Relaxed structures from a DFT study of interstitial O near the interface of orthorhombic Hf0.5Zr0.5O2(100) on amorphous Al2O3

They can include metastable forms and reference structures, such as a clean host or a free molecule. Learned potentials proposed many of the starting structures, and made any amorphous part.

A periodic cell (Al54Hf25O182Zr25, charge -1, net moment 1 μB), relaxed in r2SCAN:
286
Lattice="11.3069 0 0 0.0483 11.343 0 0 0 24.4208" pbc="T T T"
O 7.112 3.951 0.013
O 6.192 1.592 0.069
O 3.609 8.173 0.114
O 7.52 8.688 0.118
O 4.482 10.769 0.092
O 1.371 3.399 0.157
O 4.691 4.48 0.213
O 8.618 6.112 0.158
O 10.08 10.064 0.382
O 9.009 2.177 0.521
O 11.128 6.442 0.511
O 1.82 10.98 0.502
Zr 6.426 11.1 0.939
Zr 1.913 1.643 1.129
Zr 8.861 4.246 1.145
Zr 4.142 6.386 1.052
Zr 11.104 8.307 1.234
Hf 5.544 3.044 1.445
Hf 1.076 5.066 1.415
Hf 9.88 0.611 1.541
Hf 7.55 7.212 1.504
Hf 3.259 9.732 1.46
O 3.791 1.83 1.778
O 8.172 10.947 1.953
O 10.651 4.053 2.065
O 1.554 8.604 2.062
O 5.927 6.17 2.223
O 9.444 7.919 2.417
O 0.417 1.141 2.483
O 7.31 3.417 2.542
O 2.797 5.646 2.526
O 5.101 10.212 2.453
O 6.071 1.222 2.68
O 3.873 8.005 2.728
O 1.634 3.405 2.776
O 8.368 5.674 2.798
O 10.582 10.271 2.853
O 0.377 6.423 3.088
O 7.104 8.544 3.1
O 2.648 10.96 3.095
O 9.401 1.766 3.209
O 4.877 3.942 3.203
Zr 4.355 0.659 3.71
Zr 8.81 9.668 3.708
Zr 11.147 2.908 3.777
Zr 2.121 7.443 3.789
Zr 6.587 5.144 3.869
Hf 7.565 1.861 4.059
Hf 3.076 4.102 4.11
Hf 9.885 6.384 4.072
Hf 5.339 8.67 4.081
Hf 0.81 10.917 4.086
O 3.177 2.042 4.603
O 10.002 4.356 4.645
O 0.96 8.882 4.639
O 7.725 11.137 4.598
O 5.446 6.632 4.692
O 0.15 1.298 5.113
O 2.418 5.844 5.132
O 9.227 8.113 5.091
O 4.694 10.409 5.077
O 6.948 3.55 5.17
O 5.805 1.33 5.345
O 1.319 3.574 5.406
O 8.097 5.86 5.388
O 3.565 8.146 5.373
O 10.374 10.391 5.418
O 8.846 2.047 5.809
O 4.366 4.323 5.824
O 11.137 6.582 5.804
O 6.646 8.87 5.792
O 2.098 11.111 5.804
Zr 1.957 1.813 6.407
Zr 8.756 4.111 6.416
Zr 4.236 6.393 6.415
Zr 11.019 8.653 6.401
Zr 6.52 10.934 6.374
Hf 9.989 0.646 6.707
Hf 5.508 2.903 6.734
Hf 0.978 5.171 6.737
Hf 7.786 7.453 6.725
Hf 3.258 9.726 6.719
O 3.798 1.755 7.265
O 10.595 4.007 7.277
O 6.09 6.318 7.262
O 1.545 8.597 7.285
O 8.334 10.845 7.289
O 0.459 1.141 7.709
O 7.267 3.447 7.743
O 2.749 5.685 7.725
O 5.046 10.234 7.694
O 9.548 7.979 7.773
O 6.175 1.175 8.003
O 8.466 5.709 8
O 3.905 7.985 7.995
O 10.668 10.235 8.01
O 1.623 3.423 8.067
O 9.412 1.791 8.461
O 4.907 4.008 8.481
O 0.384 6.307 8.458
O 7.203 8.563 8.481
O 2.678 10.851 8.462
Zr 4.414 0.615 9.021
Zr 6.646 5.187 9.027
Zr 2.129 7.418 9.029
Zr 11.106 2.909 9.057
Zr 8.884 9.769 9.083
Hf 0.829 10.859 9.28
Hf 7.622 1.875 9.42
Hf 3.115 4.038 9.386
Hf 9.896 6.433 9.381
Hf 5.396 8.604 9.355
O 5.394 6.571 9.845
O 3.198 1.989 9.935
O 0.917 8.831 9.901
O 10.057 4.405 9.97
O 7.72 11.187 9.974
O 0.216 1.245 10.261
O 7.082 3.629 10.311
O 2.453 5.767 10.268
O 4.774 10.326 10.258
O 9.285 8.169 10.441
O 8.073 5.937 10.571
O 10.327 10.487 10.628
O 5.777 1.436 10.671
O 3.534 8.124 10.659
O 1.317 3.532 10.751
O 6.654 8.921 11.146
O 8.9 2.037 11.156
O 4.407 4.287 11.207
O 11.142 6.64 11.197
O 2.022 10.916 11.176
Zr 1.849 1.598 11.533
Zr 4.16 6.355 11.632
Zr 8.632 4.199 11.682
Zr 11.07 8.805 11.67
Zr 6.496 10.938 11.731
Hf 0.854 5.113 11.94
Hf 7.88 7.462 11.992
Hf 3.361 9.684 12.062
Hf 9.965 0.625 12.226
Hf 5.303 2.767 12.212
O 5.967 6.749 12.414
O 4.569 11.286 12.383
O 10.488 4.146 12.628
O 3.338 2.172 12.726
O 8.474 10.645 12.729
O 2.446 5.973 12.776
O 1.507 8.543 12.82
O 0.365 1.666 12.947
O 7.021 3.608 12.939
O 8.437 5.769 13.125
O 9.678 8.12 13.134
O 11.147 10.385 13.14
O 6.554 1.204 13.261
O 3.938 7.859 13.388
O 5.637 10.13 13.747
O 9.356 2.001 13.849
Al 10.908 3.003 13.941
O 1.353 3.922 13.939
O 7.399 8.224 13.902
Al 5.686 7.67 14.015
O 2.91 10.35 13.982
Al 2.18 7.212 14.064
Al 8.674 9.502 14.128
Al 7.687 2.532 14.224
Al 2.862 2.951 14.22
O 4.43 3.767 14.204
Al 1.218 9.887 14.232
O 0.318 6.377 14.445
Al 7.707 5.61 14.719
Al 10.143 7.304 14.713
Al 6.36 0.209 14.799
O 5.965 6.014 14.843
Al 4.265 9.942 15.117
Al 4.495 5.134 15.249
O 1.617 8.398 15.332
O 7.843 10.547 15.327
O 8.029 4.003 15.361
Al 0.933 4.98 15.407
O 2.808 5.85 15.379
O 10.055 8.989 15.427
O 2.313 2.079 15.54
O 6.926 1.719 15.567
O 10.768 3.878 15.581
O 5.23 8.417 15.581
O 8.916 6.512 15.737
O 0.777 10.94 15.675
O 5.072 11.34 15.935
Al 1.665 0.88 16.523
Al 9.299 3.934 16.61
O 3.243 9.926 16.613
Al 11.013 9.916 16.613
O 4.448 4.836 16.993
Al 2.222 8.618 16.991
Al 8.21 10.276 17.016
Al 6.121 8.109 17.071
Al 7.296 1.935 17.215
O 1.174 5.217 17.217
O 9.056 2.288 17.274
O 7.869 8.584 17.351
Al 2.931 5.645 17.482
O 6.638 6.419 17.467
O 9.829 10.861 17.495
Al 8.555 6.828 17.649
Al 4.343 11.014 17.551
O 7.322 0.258 17.837
O 0.471 1.385 17.754
O 3.099 7.359 17.812
O 0.717 9.13 17.841
O 2.792 0.658 17.886
Al 5.95 4.812 17.936
O 6.444 3.16 18.017
O 8.937 5.022 17.974
O 5.37 9.406 17.971
Al 10.113 1.193 18.174
O 10.319 7.099 18.263
Al 0.214 5.813 18.596
O 5.049 0.263 19.07
Al 1.629 1.075 19.189
O 3.093 5.323 19.309
Al 11.337 8.295 19.318
Al 6.887 0.07 19.529
O 1.2 6.958 19.508
Al 4.983 9.211 19.642
O 5.834 4.934 19.694
O 7.973 6.781 19.732
O 10.16 2.049 19.77
O 1.644 2.827 19.76
O 10.822 4.691 19.759
Al 3.048 7.218 19.772
Al 9.017 5.106 19.948
O 4.976 7.469 19.891
O 3.203 9.188 19.853
O 0.516 11.165 19.987
O 8.717 0.115 20.136
O 9.821 8.873 20.141
Al 3.027 3.861 20.248
O 4.42 2.815 20.316
O 8.11 3.663 20.325
Al 6.297 6.45 20.347
O 6.777 1.599 20.421
Al 0.038 3.159 20.404
Al 6.255 3.349 20.423
O 6.398 9.98 20.402
O 2.736 0.536 20.538
Al 4.417 1.069 20.479
Al 8.572 1.929 20.66
Al 10.232 10.567 20.669
Al 2.034 10.225 20.753
O 0.817 8.912 20.978
Al 8.897 7.669 21.145
O 9.318 5.964 21.565
O 3.034 7.153 21.812
O 2.497 4.277 21.941
O 4.978 0.292 21.997
O 0.178 2.737 22.117
O 6.417 6.255 22.084
O 7.75 8.687 22.054
Al 6.298 10.299 22.136
O 6.178 3.528 22.25
O 8.707 2.055 22.429
O 0.463 6.331 22.443
Al 0.27 8.09 22.418
O 2.767 10.079 22.424
O 10.301 10.54 22.42
Al 2.122 5.883 22.647
O 5.288 8.885 22.578
Al 3.583 8.538 22.806
Al 1.756 2.966 22.907
O 9.869 7.962 22.909
Al 3.608 0.125 23.123
Al 6.59 7.775 23.119
Al 7.22 2.5 23.334
Al 10.053 5.986 23.29
O 2.711 1.597 23.383
Al 10.16 2.456 23.435
Al 6.037 4.98 23.39
Al 8.848 9.567 23.408
O 7.433 10.865 23.391
O 10.03 4.215 23.773
O 0.818 8.917 23.836
Al 0.25 10.661 23.819
O 11.142 1.08 24.222
O 5.916 6.681 24.335
O 2.417 5.827 24.375

A periodic cell (Al54Hf25O182Zr25, charge -2), relaxed in r2SCAN:
286
Lattice="11.3069 0 0 0.0483 11.343 0 0 0 24.4208" pbc="T T T"
O 7.114 3.967 0.005
O 6.185 1.605 0.066
O 3.618 8.19 0.114
O 7.524 8.691 0.108
O 4.484 10.783 0.085
O 1.387 3.414 0.152
O 4.691 4.488 0.21
O 8.624 6.117 0.16
O 10.082 10.08 0.384
O 8.996 2.175 0.507
O 11.13 6.457 0.51
O 1.814 10.99 0.521
Zr 6.42 11.113 0.946
Zr 1.909 1.657 1.135
Zr 8.862 4.244 1.15
Zr 4.143 6.395 1.056
Zr 11.105 8.322 1.24
Hf 5.537 3.048 1.45
Hf 1.078 5.073 1.419
Hf 7.553 7.215 1.506
Hf 3.256 9.742 1.466
Hf 9.879 0.617 1.556
O 3.788 1.826 1.776
O 8.169 10.951 1.954
O 10.656 4.046 2.061
O 1.558 8.598 2.061
O 5.935 6.16 2.215
O 9.447 7.919 2.412
O 0.423 1.137 2.496
O 7.309 3.41 2.534
O 2.802 5.642 2.522
O 5.1 10.214 2.453
O 6.065 1.221 2.687
O 3.874 8.004 2.735
O 1.639 3.398 2.768
O 8.373 5.67 2.791
O 10.578 10.276 2.869
O 0.384 6.414 3.089
O 7.102 8.541 3.098
O 2.648 10.938 3.125
O 9.399 1.769 3.211
O 4.875 3.937 3.202
Zr 4.36 0.637 3.736
Zr 8.805 9.662 3.729
Zr 11.161 2.89 3.79
Zr 2.127 7.438 3.802
Zr 6.595 5.122 3.87
Hf 7.564 1.837 4.08
Hf 3.078 4.087 4.118
Hf 9.894 6.365 4.075
Hf 5.342 8.657 4.102
Hf 0.809 10.901 4.12
O 3.179 2.021 4.612
O 10.009 4.336 4.643
O 0.957 8.864 4.642
O 7.722 11.12 4.611
O 5.444 6.609 4.687
O 0.151 1.281 5.133
O 2.424 5.831 5.126
O 9.227 8.091 5.085
O 4.691 10.389 5.095
O 6.939 3.522 5.165
O 5.807 1.296 5.366
O 1.321 3.557 5.391
O 8.1 5.824 5.373
O 3.574 8.135 5.402
O 10.377 10.367 5.443
O 8.848 2.012 5.818
O 4.353 4.285 5.831
O 11.136 6.562 5.803
O 6.649 8.85 5.79
O 2.092 11.079 5.863
Zr 1.966 1.799 6.435
Zr 8.761 4.075 6.424
Zr 4.239 6.363 6.423
Zr 11.023 8.629 6.43
Zr 6.492 10.909 6.43
Hf 0.976 5.144 6.737
Hf 7.802 7.416 6.704
Hf 9.976 0.612 6.753
Hf 5.477 2.844 6.77
Hf 3.259 9.702 6.779
O 3.781 1.679 7.293
O 10.597 3.979 7.284
O 6.092 6.295 7.258
O 1.552 8.569 7.289
O 8.307 10.831 7.318
O 0.478 1.092 7.747
O 7.267 3.395 7.728
O 2.756 5.659 7.718
O 5.028 10.212 7.741
O 9.552 7.924 7.762
O 1.623 3.412 8.031
O 8.479 5.66 7.983
O 3.914 7.943 8.031
O 10.611 10.193 8.04
O 6.129 1.148 8.067
O 7.198 8.489 8.419
O 9.434 1.778 8.476
O 4.919 3.99 8.465
O 0.413 6.253 8.457
O 2.683 10.749 8.637
Zr 6.661 5.147 9.013
Zr 11.156 2.872 9.086
Zr 2.15 7.365 9.069
Zr 4.372 0.535 9.214
Zr 8.82 9.687 9.152
Hf 0.762 10.809 9.317
Hf 7.62 1.851 9.402
Hf 3.125 4.033 9.369
Hf 9.93 6.394 9.38
Hf 5.449 8.439 9.384
O 3.148 2.046 9.84
O 0.874 8.734 9.838
O 5.375 6.459 9.875
O 10.111 4.379 10.014
O 7.741 11.193 9.968
O 0.204 1.221 10.317
O 7.109 3.609 10.283
O 2.495 5.737 10.278
O 4.988 10.146 10.329
O 9.394 8.103 10.43
O 8.094 5.909 10.549
O 10.269 10.442 10.645
O 5.865 1.4 10.712
O 1.335 3.474 10.727
O 3.55 8.062 10.78
O 6.984 8.895 10.954
O 8.925 2.035 11.16
O 4.423 4.207 11.205
O 11.164 6.61 11.196
O 1.537 10.676 11.313
O 3.708 0.335 11.462
Zr 1.986 1.447 11.549
Zr 8.607 4.156 11.657
Zr 11.182 8.799 11.672
Zr 6.538 10.832 11.68
Zr 4.127 6.216 11.759
Hf 0.773 5.008 11.901
Hf 7.967 7.44 11.992
Hf 3.346 9.795 11.957
Hf 10.061 0.646 12.142
Hf 5.224 2.646 12.268
O 5.951 6.918 12.34
O 10.415 4.097 12.663
O 2.275 5.965 12.733
O 8.44 10.765 12.669
O 3.285 2.269 12.885
O 7.042 3.34 12.948
O 1.577 8.521 12.877
O 0.414 1.625 12.955
O 8.348 5.704 13.119
O 9.756 8.1 13.145
O 6.024 0.825 13.239
O 5.101 9.584 13.169
O 11 10.328 13.264
O 7.479 8.384 13.795
O 9.413 1.974 13.916
Al 10.957 2.965 13.949
O 1.261 3.96 13.931
O 3.967 7.134 13.897
Al 5.728 7.845 13.915
O 2.873 10.472 13.893
Al 8.817 9.618 14.025
O 4.377 4.119 14.089
Al 2.054 7.115 14.126
Al 1.215 9.932 14.214
Al 2.867 3.212 14.279
Al 7.906 2.749 14.352
O 0.259 6.393 14.544
Al 7.766 5.747 14.775
Al 10.185 7.424 14.791
Al 6.436 0.333 14.862
O 6.11 6.205 14.87
Al 4.434 5.592 15.05
Al 4.24 9.951 14.964
O 7.873 10.623 15.249
O 1.548 8.448 15.336
O 8.101 4.141 15.434
O 6.972 1.847 15.492
Al 0.862 4.967 15.477
O 2.571 5.755 15.471
O 5.388 8.621 15.506
O 10.047 9.098 15.483
O 2.357 2.343 15.649
O 10.762 3.829 15.626
O 0.83 11.046 15.661
O 8.958 6.624 15.786
O 5.078 11.332 15.8
Al 1.677 1.037 16.482
O 3.279 9.905 16.507
Al 11.07 10.025 16.613
Al 9.351 4 16.691
O 4.472 5.11 16.847
Al 8.277 10.332 16.938
Al 6.178 8.186 17.005
Al 2.209 8.665 16.971
Al 7.285 2.012 17.192
O 9.036 2.35 17.307
O 1.076 5.189 17.31
Al 2.865 5.652 17.409
O 7.901 8.678 17.364
O 6.691 6.516 17.494
Al 4.347 10.993 17.468
O 9.858 10.956 17.473
O 7.318 0.304 17.743
O 0.483 1.468 17.747
Al 8.571 6.91 17.697
O 2.784 0.639 17.818
Al 5.904 4.92 17.849
O 3.024 7.375 17.789
O 6.393 3.258 17.889
O 0.733 9.211 17.856
O 5.351 9.42 17.944
O 8.994 5.095 18.026
Al 10.129 1.259 18.176
O 10.328 7.173 18.305
Al 0.184 5.853 18.662
O 5.058 0.318 18.972
Al 1.65 1.092 19.155
O 3.087 5.332 19.265
Al 0.043 8.355 19.328
Al 6.882 0.094 19.449
O 5.837 4.968 19.638
O 1.19 6.999 19.55
Al 4.973 9.214 19.613
Al 3.037 7.226 19.731
O 10.154 2.09 19.776
O 1.648 2.836 19.763
O 10.82 4.726 19.84
O 7.981 6.83 19.75
O 3.197 9.209 19.827
O 4.959 7.481 19.877
Al 9.014 5.143 19.985
O 0.52 11.215 19.98
O 8.705 0.151 20.099
Al 3.021 3.888 20.228
O 9.826 8.924 20.157
O 6.762 1.64 20.334
O 4.419 2.845 20.297
O 8.09 3.699 20.312
Al 6.293 6.474 20.323
Al 4.454 1.091 20.425
Al 0.049 3.176 20.42
Al 6.238 3.399 20.41
O 6.38 10.02 20.355
O 2.773 0.547 20.483
Al 8.552 1.963 20.638
Al 2.05 10.257 20.743
Al 10.23 10.618 20.669
O 0.818 8.968 20.989
Al 8.9 7.713 21.157
O 9.293 5.999 21.596
O 3.029 7.179 21.815
O 2.489 4.301 21.928
O 5.004 0.318 21.961
O 7.734 8.731 22.042
O 0.187 2.735 22.126
O 6.403 6.273 22.066
Al 6.323 10.306 22.105
O 6.176 3.542 22.241
O 8.697 2.075 22.408
O 0.455 6.359 22.445
Al 0.271 8.119 22.414
O 2.786 10.113 22.412
O 10.294 10.594 22.422
Al 2.118 5.908 22.645
O 5.289 8.908 22.561
Al 3.584 8.562 22.805
Al 1.769 2.98 22.905
O 9.864 8.006 22.9
Al 3.645 0.153 23.102
Al 6.584 7.793 23.111
Al 7.22 2.514 23.338
Al 10.053 6 23.303
O 2.722 1.607 23.369
Al 10.156 2.46 23.431
Al 6.035 4.996 23.386
Al 8.845 9.597 23.415
O 7.43 10.883 23.387
O 10.033 4.221 23.77
O 0.82 8.942 23.833
Al 0.252 10.684 23.826
O 11.146 1.101 24.238
O 5.914 6.691 24.325
O 2.416 5.844 24.373

A periodic cell (Al54Hf25O182Zr25, charge -1, net moment 1 μB), relaxed in r2SCAN:
286
Lattice="11.3069 0 0 0.0483 11.343 0 0 0 24.4208" pbc="T T T"
O 7.113 3.967 0.005
O 6.19 1.605 0.068
O 3.619 8.193 0.11
O 7.513 8.705 0.115
O 4.487 10.786 0.085
O 1.388 3.419 0.155
O 4.692 4.49 0.213
O 8.621 6.127 0.161
O 10.08 10.089 0.379
O 9.005 2.183 0.511
O 11.128 6.465 0.513
O 1.817 10.994 0.521
Zr 6.426 11.107 0.939
Zr 1.911 1.661 1.131
Zr 8.861 4.251 1.145
Zr 4.142 6.396 1.052
Zr 11.104 8.335 1.236
Hf 5.538 3.046 1.448
Hf 1.075 5.079 1.414
Hf 7.552 7.223 1.506
Hf 3.258 9.742 1.461
Hf 9.881 0.622 1.55
O 3.788 1.826 1.782
O 8.173 10.955 1.959
O 10.653 4.052 2.066
O 1.561 8.594 2.058
O 5.932 6.173 2.222
O 9.446 7.923 2.414
O 0.423 1.141 2.496
O 7.309 3.411 2.536
O 2.799 5.644 2.52
O 5.102 10.211 2.451
O 6.066 1.221 2.689
O 3.876 8.003 2.737
O 1.637 3.4 2.771
O 8.37 5.673 2.795
O 10.59 10.269 2.854
O 0.382 6.413 3.097
O 7.106 8.541 3.112
O 2.651 10.938 3.125
O 9.4 1.765 3.217
O 4.876 3.941 3.203
Zr 4.362 0.634 3.727
Zr 8.813 9.668 3.722
Zr 11.156 2.896 3.784
Zr 2.128 7.433 3.793
Zr 6.595 5.122 3.866
Hf 7.562 1.835 4.074
Hf 3.077 4.085 4.112
Hf 9.889 6.367 4.072
Hf 5.343 8.651 4.098
Hf 0.811 10.905 4.105
O 3.183 2.019 4.615
O 0.959 8.867 4.638
O 7.715 11.115 4.614
O 10.005 4.341 4.651
O 5.447 6.604 4.703
O 0.155 1.282 5.132
O 2.424 5.826 5.125
O 9.226 8.093 5.091
O 4.694 10.383 5.092
O 6.939 3.521 5.168
O 5.807 1.293 5.371
O 1.319 3.554 5.393
O 8.09 5.832 5.39
O 3.572 8.128 5.4
O 10.367 10.373 5.419
O 8.848 2.018 5.819
O 4.356 4.281 5.839
O 11.133 6.561 5.809
O 6.644 8.843 5.815
O 2.089 11.077 5.864
Zr 1.975 1.796 6.427
Zr 8.752 4.075 6.422
Zr 4.232 6.354 6.417
Zr 11.027 8.63 6.399
Zr 6.49 10.903 6.423
Hf 9.993 0.626 6.725
Hf 0.964 5.134 6.729
Hf 7.797 7.418 6.721
Hf 5.479 2.838 6.769
Hf 3.256 9.694 6.761
O 3.785 1.675 7.303
O 10.586 3.962 7.291
O 6.08 6.329 7.301
O 1.549 8.554 7.28
O 8.321 10.837 7.309
O 0.483 1.099 7.746
O 7.265 3.384 7.735
O 2.739 5.65 7.715
O 5.021 10.195 7.73
O 9.56 7.935 7.774
O 1.62 3.403 8.034
O 8.472 5.662 7.999
O 3.891 7.926 8.025
O 10.654 10.2 7.994
O 6.133 1.125 8.075
O 9.433 1.737 8.492
O 4.917 3.988 8.469
O 0.395 6.236 8.467
O 7.222 8.508 8.485
O 2.69 10.736 8.639
Zr 6.653 5.133 9.024
Zr 2.123 7.359 9.044
Zr 11.154 2.864 9.082
Zr 8.896 9.717 9.078
Zr 4.378 0.513 9.21
Hf 5.427 8.411 9.348
Hf 0.777 10.818 9.304
Hf 7.616 1.798 9.414
Hf 3.116 4.02 9.357
Hf 9.913 6.404 9.385
O 0.847 8.727 9.824
O 3.167 2.038 9.855
O 5.357 6.437 9.902
O 10.123 4.38 10.027
O 7.706 11.087 9.998
O 0.223 1.22 10.317
O 7.109 3.576 10.28
O 2.489 5.732 10.274
O 5.015 10.124 10.312
O 9.341 8.144 10.452
O 8.099 5.894 10.568
O 10.283 10.458 10.617
O 5.871 1.373 10.731
O 1.341 3.468 10.731
O 3.53 8.052 10.776
O 6.786 8.687 11.103
O 8.918 2.006 11.157
O 4.415 4.214 11.213
O 11.119 6.619 11.205
O 1.537 10.655 11.309
O 3.713 0.296 11.456
Zr 1.996 1.435 11.548
Zr 8.607 4.125 11.646
Zr 4.057 6.204 11.732
Zr 11.191 8.816 11.666
Zr 6.495 10.816 11.725
Hf 0.736 4.995 11.889
Hf 8.086 7.406 12.036
Hf 3.33 9.773 11.964
Hf 10.063 0.635 12.146
Hf 5.231 2.654 12.267
O 5.998 6.954 12.336
O 10.404 4.074 12.669
O 2.239 5.969 12.716
O 8.429 10.719 12.654
O 3.301 2.242 12.886
O 1.572 8.522 12.875
O 0.418 1.615 12.951
O 7.047 3.336 12.952
O 8.363 5.685 13.127
O 6.025 0.824 13.248
O 9.795 8.099 13.17
O 5.117 9.592 13.184
O 10.999 10.334 13.26
O 3.976 7.131 13.832
O 7.508 8.364 13.823
O 9.413 1.958 13.915
O 1.261 3.957 13.913
Al 5.74 7.894 13.922
O 2.874 10.461 13.894
Al 10.963 2.949 13.956
Al 8.823 9.619 14.046
O 4.371 4.114 14.067
Al 2.044 7.113 14.122
Al 1.211 9.938 14.225
Al 2.863 3.202 14.266
Al 7.915 2.752 14.36
O 0.265 6.388 14.551
Al 7.785 5.754 14.787
O 6.109 6.199 14.766
Al 10.215 7.438 14.826
Al 6.435 0.341 14.879
Al 4.427 5.589 15.022
Al 4.228 9.962 14.989
O 1.555 8.45 15.333
O 7.87 10.626 15.255
O 8.11 4.147 15.438
O 2.582 5.767 15.446
O 6.972 1.856 15.495
Al 0.871 4.957 15.474
O 5.362 8.604 15.518
O 10.058 9.115 15.492
O 2.341 2.357 15.645
O 10.769 3.819 15.625
O 0.831 11.057 15.661
O 8.971 6.634 15.79
O 5.075 11.335 15.807
Al 1.671 1.053 16.491
O 3.268 9.922 16.519
Al 11.071 10.049 16.628
Al 9.361 3.994 16.7
O 4.486 5.126 16.817
Al 6.173 8.197 17.021
Al 2.206 8.67 16.976
Al 8.272 10.339 16.95
Al 7.284 2.018 17.199
O 9.035 2.351 17.318
O 1.091 5.197 17.298
Al 2.88 5.661 17.403
O 6.697 6.51 17.438
O 7.896 8.683 17.367
Al 4.34 11.009 17.482
O 9.85 10.964 17.481
O 7.305 0.31 17.741
Al 8.576 6.916 17.703
O 2.785 0.663 17.821
O 0.474 1.469 17.752
Al 5.905 4.923 17.841
O 3.036 7.383 17.78
O 6.383 3.262 17.884
O 0.734 9.22 17.857
O 5.348 9.435 17.945
O 8.996 5.099 18.023
Al 10.121 1.26 18.203
O 10.335 7.178 18.299
Al 0.196 5.86 18.654
O 5.055 0.323 18.985
Al 1.647 1.104 19.162
O 3.1 5.338 19.252
Al 0.046 8.36 19.33
Al 6.882 0.106 19.453
O 1.202 7.007 19.54
O 5.842 4.979 19.627
Al 4.976 9.23 19.618
O 7.977 6.839 19.733
Al 3.045 7.236 19.729
O 10.16 2.111 19.788
O 1.65 2.849 19.76
O 10.826 4.741 19.835
O 3.2 9.217 19.826
O 4.968 7.492 19.864
Al 9.019 5.15 19.981
O 0.518 11.221 19.977
O 8.718 0.17 20.077
Al 3.025 3.898 20.224
O 9.825 8.93 20.152
O 6.768 1.651 20.336
O 4.423 2.855 20.295
O 8.09 3.711 20.31
Al 6.294 6.481 20.327
Al 4.448 1.102 20.432
Al 0.057 3.195 20.427
Al 6.239 3.409 20.408
O 6.39 10.028 20.356
O 2.768 0.557 20.488
Al 8.557 1.978 20.641
Al 2.05 10.264 20.743
Al 10.231 10.625 20.666
O 0.817 8.973 20.986
Al 8.899 7.721 21.152
O 9.29 6.01 21.589
O 3.033 7.184 21.808
O 2.493 4.31 21.924
O 5.004 0.325 21.962
O 7.734 8.733 22.045
O 0.193 2.749 22.13
O 6.402 6.279 22.066
Al 6.321 10.313 22.105
O 6.175 3.549 22.239
O 8.699 2.083 22.411
O 0.455 6.366 22.443
Al 0.27 8.126 22.413
O 2.784 10.119 22.412
O 10.292 10.598 22.418
Al 2.118 5.917 22.641
O 5.288 8.913 22.555
Al 3.584 8.567 22.801
Al 1.776 2.99 22.906
O 9.863 8.012 22.902
Al 3.645 0.158 23.105
Al 6.58 7.798 23.112
Al 7.217 2.517 23.333
Al 10.052 6.01 23.301
O 2.726 1.615 23.374
Al 10.161 2.47 23.431
Al 6.035 5 23.386
Al 8.845 9.603 23.411
O 7.433 10.89 23.383
O 10.032 4.231 23.771
O 0.82 8.949 23.832
Al 0.252 10.691 23.82
O 11.15 1.106 24.234
O 5.916 6.693 24.327
O 2.414 5.848 24.37
